{"formula": "monoclinic Ga5Al3N8", "sg": "Cm, #8", "case": "Cm order with 58% unlike pairs", "xc": "MS2", "computed band gap E_g [eV]": 2.66}